Calculated properties

According to GGA-PBEsol, tetragonal Cu4 O3 in I4_1/amd has a magnetic moment of 0.13 μB/atom.
At the vdW-DF-C09 level, orthorhombic Mn2 S1 Te1 in Pmc2_1 shows a magnetic moment of 2.46 μB/atom.
At the r²SCAN level, cubic B1 Ce1 Ir3 in Pm-3m (-0.8% biaxial strain parallel to (001)) shows a magnetic moment of 0.05 μB/atom.
At the r²SCAN level, VPtAl in P63/mmc (spins alternating (0001) planes) (remark: doubtful: this method may have relaxed the cell to another structure than the given one) shows a magnetic moment of 0.02 μB/atom.
At the DFT-LDA level, trigonal Co7 Ir2 Ni1 in P3m1 (at 10 GPa) shows a magnetic moment of 1.06 μB/atom.
According to r²SCAN, trigonal La1 Mn1 O6 Sb1 in P312 (at 9 GPa) has a magnetic moment of 0.33 μB/atom.
According to rVV10, rhombohedral CsOsF6 (caesium hexafluoroosmate(V)) in R-3m (+0.5% uniaxial deformation along [1-100]) has a magnetic moment of 0.38 μB/atom.
According to r²SCAN, cubic Co1 Fe1 Ge1 Re1 in F-43m has a magnetic moment of 0.98 μB/atom.